DFT results

At the r²SCAN level, the Ni-Au-Ag compound Ni2AuAg [Fm-3m] (using the Ni2AuSn cell parameters) (remark: without LO-TO splitting) shows a highest optical phonon frequency at Γ of 191 1/cm.

At the r²SCAN level, ZrPd2Zn [I4/mmm] shows a density of states N(E) averaged over approximately EF ± 0.2 eV of 0.664 states/eV per atom, a Fermi-surface average of vF of 1.813 10⁵ m/s, a directionally averaged bare plasma frequency of 2.316 eV, an ab-plane unscreened plasma frequency of 2.307 eV, an ωp ∥ c of 2.334 eV and an orientation-averaged ρλ product of 36.76 10⁻¹⁶ Ω m².